First-principles data

- O–Cu pair (neutral atoms, isolated), ΔE = E_pair − ΣE_atom, lowest electronic state identified: scalar-relativistic Hartree-Fock (remark: not checked against measurements) interaction energy (0.125 Å apart) 11086.1 eV, interaction energy (0.15 Å apart) 7988.4 eV, interaction energy (0.2 Å apart) 4518.6 eV, interaction energy (0.25 Å apart) 2807.8 eV, interaction energy (0.3 Å apart) 1879.6 eV, interaction energy (0.35 Å apart) 1312.0 eV
- Nb–I pair (neutral atoms, isolated), ΔE = E_pair − ΣE_atom, lowest electronic state identified: scalar-relativistic PBE0 (remark: not checked against measurements) interaction energy (0.35 Å apart) 8435.7 eV, interaction energy (0.4 Å apart) 5791.5 eV, interaction energy (0.45 Å apart) 4160.7 eV, interaction energy (0.5 Å apart) 3096.7 eV, interaction energy (0.6 Å apart) 1786.9 eV, interaction energy (0.7 Å apart) 1039.6 eV
- Sr–Hg pair (neutral atoms, isolated), ΔE = E_pair − ΣE_atom, lowest electronic state identified: scalar-relativistic CCSD(T) (remark: not checked against measurements) interaction energy (1 Å apart) 265.7 eV, interaction energy (1.1 Å apart) 171.3 eV, interaction energy (1.2 Å apart) 113.1 eV, interaction energy (1.3 Å apart) 76.25 eV, interaction energy (1.4 Å apart) 52.34 eV, interaction energy (1.5 Å apart) 36.60 eV
- Cd–Bi pair (neutral atoms, isolated), ΔE = E_pair − ΣE_atom, lowest electronic state identified: scalar-relativistic LDA (remark: not checked against measurements; lacks spin-orbit coupling, which matters here) interaction energy (2 Å apart) 3.779 eV, interaction energy (2.2 Å apart) 1.006 eV, interaction energy (2.4 Å apart) -0.073 eV, interaction energy (2.6 Å apart) -0.364 eV, interaction energy (2.8 Å apart) -0.525 eV
- an isolated pair of neutral Sn and Os atoms, lowest electronic state found, relative to the separate atoms: scalar-relativistic PBE0 (remark: not checked against measurements) interaction energy (0.9 Å apart) 463.6 eV, interaction energy (1 Å apart) 292.7 eV
- an isolated pair of neutral V and Ga atoms, lowest electronic state found, relative to the separate atoms: scalar-relativistic CCSD(T) (remark: not checked against measurements) interaction energy (1.2 Å apart) 39.38 eV, interaction energy (1.3 Å apart) 25.78 eV, interaction energy (1.4 Å apart) 17.16 eV, interaction energy (1.6 Å apart) 7.184 eV, interaction energy (1.8 Å apart) 2.532 eV, interaction energy (2 Å apart) 0.249 eV
- an isolated pair of neutral C and Ar atoms, lowest electronic state found, relative to the separate atoms: scalar-relativistic PBE0 (remark: not checked against measurements) interaction energy (0.35 Å apart) 766.1 eV, interaction energy (0.4 Å apart) 550.0 eV, interaction energy (0.45 Å apart) 409.1 eV, interaction energy (0.5 Å apart) 314.4 eV, interaction energy (0.6 Å apart) 198.3 eV, interaction energy (0.7 Å apart) 123.1 eV
- Ni–Lu pair (neutral atoms, isolated), ΔE = E_pair − ΣE_atom, lowest electronic state identified: scalar-relativistic PBE0 (remark: not checked against measurements) interaction energy (1.3 Å apart) 25.97 eV, interaction energy (1.4 Å apart) 14.48 eV, interaction energy (1.5 Å apart) 7.541 eV, interaction energy (1.6 Å apart) 3.392 eV, interaction energy (1.8 Å apart) -0.533 eV, interaction energy (2 Å apart) -1.820 eV
- Ni–Br pair (neutral atoms, isolated), ΔE = E_pair − ΣE_atom, lowest electronic state identified: scalar-relativistic LDA (remark: not checked against measurements) interaction energy (2 Å apart) -4.258 eV
- Ar–Te pair (neutral atoms, isolated), ΔE = E_pair − ΣE_atom, lowest electronic state identified: scalar-relativistic ωB97M-V (remark: not checked against measurements) interaction energy (0.25 Å apart) 9716.2 eV, interaction energy (0.3 Å apart) 6449.9 eV, interaction energy (0.35 Å apart) 4355.8 eV, interaction energy (0.4 Å apart) 3062.2 eV, interaction energy (0.45 Å apart) 2229.7 eV, interaction energy (0.5 Å apart) 1674.9 eV
- S–Ta pair (neutral atoms, isolated), ΔE = E_pair − ΣE_atom, lowest electronic state identified: scalar-relativistic MP2 (remark: not checked against measurements) interaction energy (0.45 Å apart) 2249.7 eV, interaction energy (0.5 Å apart) 1610.8 eV, interaction energy (0.6 Å apart) 875.5 eV, interaction energy (0.7 Å apart) 514.6 eV, interaction energy (0.8 Å apart) 316.3 eV
- Cd–La pair (neutral atoms, isolated), ΔE = E_pair − ΣE_atom, lowest electronic state identified: scalar-relativistic ωB97M-V (remark: not checked against measurements) interaction energy (2.4 Å apart) 1.497 eV, interaction energy (2.6 Å apart) 0.532 eV, interaction energy (2.8 Å apart) 0.084 eV, interaction energy (3 Å apart) -0.081 eV
- Cs–Ir pair (neutral atoms, isolated), ΔE = E_pair − ΣE_atom, lowest electronic state identified: scalar-relativistic ωB97M-V (remark: not checked against measurements) interaction energy (0.4 Å apart) 8891.3 eV, interaction energy (0.45 Å apart) 6193.6 eV, interaction energy (0.5 Å apart) 4471.0 eV, interaction energy (0.6 Å apart) 2489.3 eV, interaction energy (0.7 Å apart) 1437.5 eV, interaction energy (0.8 Å apart) 860.2 eV
- He–Li pair (neutral atoms, isolated), ΔE = E_pair − ΣE_atom, lowest electronic state identified: scalar-relativistic LDA (remark: not checked against measurements) interaction energy (0.05 Å apart) 1369.1 eV, interaction energy (0.07 Å apart) 892.9 eV, interaction energy (0.1 Å apart) 549.8 eV, interaction energy (0.125 Å apart) 398.7 eV, interaction energy (0.15 Å apart) 303.7 eV, interaction energy (0.2 Å apart) 195.2 eV
- Ar–Pd pair (neutral atoms, isolated), ΔE = E_pair − ΣE_atom, lowest electronic state identified: scalar-relativistic Hartree-Fock (remark: not checked against measurements) interaction energy (0.25 Å apart) 8770.9 eV, interaction energy (0.3 Å apart) 5849.1 eV, interaction energy (0.35 Å apart) 4022.0 eV, interaction energy (0.4 Å apart) 2800.4 eV, interaction energy (0.45 Å apart) 2015.1 eV, interaction energy (0.5 Å apart) 1489.8 eV
- Zr–Ag pair (neutral atoms, isolated), ΔE = E_pair − ΣE_atom, lowest electronic state identified: scalar-relativistic LDA (remark: not checked against measurements) interaction energy (0.3 Å apart) 11047.7 eV, interaction energy (0.35 Å apart) 7568.0 eV, interaction energy (0.4 Å apart) 5279.0 eV, interaction energy (0.45 Å apart) 3722.0 eV, interaction energy (0.5 Å apart) 2711.7 eV, interaction energy (0.6 Å apart) 1548.7 eV
- Nb–Os pair (neutral atoms, isolated), ΔE = E_pair − ΣE_atom, lowest electronic state identified: scalar-relativistic PBE0 (remark: not checked against measurements) interaction energy (0.35 Å apart) 10438.5 eV, interaction energy (0.4 Å apart) 7163.4 eV, interaction energy (0.45 Å apart) 5009.1 eV, interaction energy (0.5 Å apart) 3532.9 eV, interaction energy (0.6 Å apart) 1881.8 eV, interaction energy (0.7 Å apart) 1078.8 eV
- Ti–Br pair (neutral atoms, isolated), ΔE = E_pair − ΣE_atom, lowest electronic state identified: scalar-relativistic PBE0 (remark: not checked against measurements) interaction energy (0.6 Å apart) 744.5 eV, interaction energy (0.7 Å apart) 458.0 eV, interaction energy (0.8 Å apart) 292.3 eV, interaction energy (0.9 Å apart) 187.4 eV, interaction energy (1 Å apart) 120.3 eV, interaction energy (1.1 Å apart) 78.16 eV
- Se–Br pair (neutral atoms, isolated), ΔE = E_pair − ΣE_atom, lowest electronic state identified: scalar-relativistic PBE0 (remark: not checked against measurements) interaction energy (2.2 Å apart) -2.514 eV
- an isolated pair of neutral Cr and Nb atoms, lowest electronic state found, relative to the separate atoms: scalar-relativistic LDA (remark: not checked against measurements) interaction energy (2 Å apart) -4.113 eV
- Os–Pb pair (neutral atoms, isolated), ΔE = E_pair − ΣE_atom, lowest electronic state identified: scalar-relativistic MP2 (remark: not checked against measurements) interaction energy (0.45 Å apart) 8149.1 eV, interaction energy (1 Å apart) 365.0 eV, interaction energy (1.1 Å apart) 233.9 eV
- I–Cs pair (neutral atoms, isolated), ΔE = E_pair − ΣE_atom, lowest electronic state identified: scalar-relativistic ωB97M-V (remark: not checked against measurements) interaction energy (2.4 Å apart) 0.595 eV, interaction energy (2.6 Å apart) -1.668 eV, interaction energy (2.8 Å apart) -2.876 eV
- Mg–Re pair (neutral atoms, isolated), ΔE = E_pair − ΣE_atom, lowest electronic state identified: scalar-relativistic ωB97M-V (remark: not checked against measurements; lacks spin-orbit coupling, which matters here) interaction energy (0.9 Å apart) 168.4 eV, interaction energy (1 Å apart) 109.9 eV, interaction energy (1.1 Å apart) 72.11 eV, interaction energy (1.2 Å apart) 47.35 eV, interaction energy (1.3 Å apart) 31.80 eV, interaction energy (1.4 Å apart) 21.97 eV
- C–Ga pair (neutral atoms, isolated), ΔE = E_pair − ΣE_atom, lowest electronic state identified: scalar-relativistic LDA (remark: not checked against measurements) interaction energy (0.4 Å apart) 757.9 eV, interaction energy (0.45 Å apart) 539.0 eV, interaction energy (0.5 Å apart) 385.6 eV, interaction energy (0.6 Å apart) 207.5 eV, interaction energy (0.7 Å apart) 119.2 eV, interaction energy (0.8 Å apart) 71.76 eV
- Fe–Mo pair (neutral atoms, isolated), ΔE = E_pair − ΣE_atom, lowest electronic state identified: scalar-relativistic ωB97M-V (remark: not checked against measurements) interaction energy (0.6 Å apart) 979.4 eV, interaction energy (0.7 Å apart) 528.6 eV, interaction energy (0.8 Å apart) 291.5 eV, interaction energy (0.9 Å apart) 166.6 eV, interaction energy (1 Å apart) 97.34 eV, interaction energy (1.1 Å apart) 56.94 eV
- Zn–Cs pair (neutral atoms, isolated), ΔE = E_pair − ΣE_atom, lowest electronic state identified: scalar-relativistic CCSD(T) (remark: not checked against measurements) interaction energy (1 Å apart) 180.3 eV, interaction energy (1.1 Å apart) 116.7 eV, interaction energy (1.2 Å apart) 77.93 eV, interaction energy (1.3 Å apart) 53.33 eV, interaction energy (1.4 Å apart) 37.14 eV, interaction energy (1.5 Å apart) 26.25 eV
- an isolated pair of neutral Cs and Au atoms, lowest electronic state found, relative to the separate atoms: scalar-relativistic PBE0 (remark: not checked against measurements) interaction energy (1.5 Å apart) 39.88 eV, interaction energy (1.6 Å apart) 25.88 eV, interaction energy (1.8 Å apart) 10.37 eV, interaction energy (2 Å apart) 3.404 eV, interaction energy (2.2 Å apart) 0.188 eV, interaction energy (2.4 Å apart) -1.360 eV
- H–La pair (neutral atoms, isolated), ΔE = E_pair − ΣE_atom, lowest electronic state identified: scalar-relativistic LDA (remark: not checked against measurements) interaction energy (0.25 Å apart) 744.9 eV, interaction energy (0.3 Å apart) 498.4 eV, interaction energy (0.35 Å apart) 347.2 eV, interaction energy (0.4 Å apart) 251.4 eV, interaction energy (0.45 Å apart) 187.9 eV, interaction energy (0.5 Å apart) 143.6 eV
- N–Cr pair (neutral atoms, isolated), ΔE = E_pair − ΣE_atom, lowest electronic state identified: scalar-relativistic CCSD(T) (remark: not checked against measurements) interaction energy (0.35 Å apart) 1000.7 eV, interaction energy (0.4 Å apart) 721.7 eV, interaction energy (0.45 Å apart) 528.9 eV, interaction energy (0.5 Å apart) 386.6 eV, interaction energy (0.6 Å apart) 206.1 eV, interaction energy (0.7 Å apart) 109.0 eV
- He–Au pair (neutral atoms, isolated), ΔE = E_pair − ΣE_atom, lowest electronic state identified: scalar-relativistic Hartree-Fock (remark: not checked against measurements) interaction energy (2.4 Å apart) 0.259 eV, interaction energy (2.6 Å apart) 0.157 eV, interaction energy (2.8 Å apart) 0.094 eV
- B–Bi pair (neutral atoms, isolated), ΔE = E_pair − ΣE_atom, lowest electronic state identified: scalar-relativistic Hartree-Fock (remark: not checked against measurements; lacks spin-orbit coupling, which matters here) interaction energy (0.8 Å apart) 149.6 eV, interaction energy (0.9 Å apart) 94.79 eV, interaction energy (1 Å apart) 61.68 eV, interaction energy (1.1 Å apart) 40.82 eV, interaction energy (1.2 Å apart) 27.19 eV, interaction energy (1.3 Å apart) 18.05 eV
- B–Cr pair (neutral atoms, isolated), ΔE = E_pair − ΣE_atom, lowest electronic state identified: scalar-relativistic Hartree-Fock (remark: not checked against measurements) interaction energy (1.4 Å apart) 4.904 eV, interaction energy (1.5 Å apart) 3.419 eV, interaction energy (1.6 Å apart) 2.318 eV